{"formula": "pair of neutral Pb and Bi atoms in vacuum", "case": "lowest electronic state found, relative to the separate atoms", "xc": "scalar-relativistic PBE0", "remark": "not checked against measurements; lacks spin-orbit coupling, which matters here", "interaction energy (1.2 Å apart) [eV]": 187.3, "interaction energy (1.3 Å apart) [eV]": 121.7, "interaction energy (1.4 Å apart) [eV]": 79.57, "interaction energy (1.5 Å apart) [eV]": 52.13, "interaction energy (1.6 Å apart) [eV]": 34.04, "interaction energy (1.8 Å apart) [eV]": 13.84}
{"formula": "pair of neutral Ti and Ba atoms in vacuum", "case": "lowest electronic state found, relative to the separate atoms", "xc": "scalar-relativistic MP2", "remark": "not checked against measurements", "interaction energy (0.4 Å apart) [eV]": 3721.1, "interaction energy (0.45 Å apart) [eV]": 2708.7, "interaction energy (0.5 Å apart) [eV]": 1979.3, "interaction energy (0.6 Å apart) [eV]": 1083.6, "interaction energy (0.7 Å apart) [eV]": 639.4, "interaction energy (0.8 Å apart) [eV]": 404.2}
{"formula": "pair of neutral Mg and Nb atoms in vacuum", "case": "lowest electronic state found, relative to the separate atoms", "xc": "scalar-relativistic PBE0", "remark": "not checked against measurements", "interaction energy (1.1 Å apart) [eV]": 65.90, "interaction energy (1.2 Å apart) [eV]": 44.34, "interaction energy (1.3 Å apart) [eV]": 29.86, "interaction energy (1.4 Å apart) [eV]": 20.43, "interaction energy (1.5 Å apart) [eV]": 14.20, "interaction energy (1.6 Å apart) [eV]": 10.01}
{"formula": "pair of neutral Cr and Ba atoms in vacuum", "case": "lowest electronic state found, relative to the separate atoms", "xc": "scalar-relativistic CCSD(T)", "remark": "not checked against measurements; less sure, as one determinant describes the pair poorly", "interaction energy (1.8 Å apart) [eV]": 6.261}
{"formula": "pair of neutral N and Pd atoms in vacuum", "case": "lowest electronic state found, relative to the separate atoms", "xc": "scalar-relativistic r²SCAN", "remark": "not checked against measurements", "interaction energy (1 Å apart) [eV]": 35.77, "interaction energy (1.1 Å apart) [eV]": 19.81, "interaction energy (1.2 Å apart) [eV]": 10.11, "interaction energy (1.3 Å apart) [eV]": 4.234, "interaction energy (1.4 Å apart) [eV]": 0.776, "interaction energy (1.5 Å apart) [eV]": -1.150}
{"formula": "pair of neutral Ir and Au atoms in vacuum", "case": "lowest electronic state found, relative to the separate atoms", "xc": "scalar-relativistic Hartree-Fock", "remark": "not checked against measurements; lacks spin-orbit coupling, which matters here", "interaction energy (2 Å apart) [eV]": 3.876, "interaction energy (2.2 Å apart) [eV]": 1.019, "interaction energy (2.4 Å apart) [eV]": -0.147}
{"formula": "isolated neutral Ni–Ni atom pair", "case": "lowest electronic state found, relative to the separate atoms", "xc": "scalar-relativistic MP2", "remark": "not checked against measurements", "interaction energy (1.2 Å apart) [eV]": 24.44, "interaction energy (1.8 Å apart) [eV]": -2.032}
{"formula": "an isolated pair of neutral Sc and W atoms", "case": "lowest electronic state found, relative to the separate atoms", "xc": "scalar-relativistic PBE0", "remark": "not checked against measurements", "interaction energy (0.7 Å apart) [eV]": 631.9, "interaction energy (0.8 Å apart) [eV]": 368.5, "interaction energy (0.9 Å apart) [eV]": 219.7}
{"formula": "pair of neutral Li and B atoms in vacuum", "case": "lowest electronic state found, relative to the separate atoms", "xc": "scalar-relativistic LDA", "remark": "not checked against measurements", "interaction energy (0.6 Å apart) [eV]": 34.35, "interaction energy (0.7 Å apart) [eV]": 21.92, "interaction energy (0.8 Å apart) [eV]": 14.90, "interaction energy (0.9 Å apart) [eV]": 10.46, "interaction energy (1 Å apart) [eV]": 7.275, "interaction energy (1.1 Å apart) [eV]": 4.837}
{"formula": "pair of neutral V and Cs atoms in vacuum", "case": "lowest electronic state found, relative to the separate atoms", "xc": "scalar-relativistic ωB97M-V", "remark": "not checked against measurements", "interaction energy (2.2 Å apart) [eV]": 1.350, "interaction energy (2.4 Å apart) [eV]": 0.445, "interaction energy (2.6 Å apart) [eV]": -0.182, "interaction energy (2.8 Å apart) [eV]": -0.554}
{"formula": "pair of neutral V and La atoms in vacuum", "case": "lowest electronic state found, relative to the separate atoms", "xc": "scalar-relativistic r²SCAN", "remark": "not checked against measurements", "interaction energy (0.7 Å apart) [eV]": 623.7, "interaction energy (0.8 Å apart) [eV]": 387.9, "interaction energy (0.9 Å apart) [eV]": 242.3}
{"formula": "an isolated pair of neutral Be and Cu atoms", "case": "lowest electronic state found, relative to the separate atoms", "xc": "scalar-relativistic ωB97M-V", "remark": "not checked against measurements", "interaction energy (1.4 Å apart) [eV]": 2.416, "interaction energy (1.5 Å apart) [eV]": 1.041, "interaction energy (1.6 Å apart) [eV]": 0.112, "interaction energy (1.8 Å apart) [eV]": -0.871}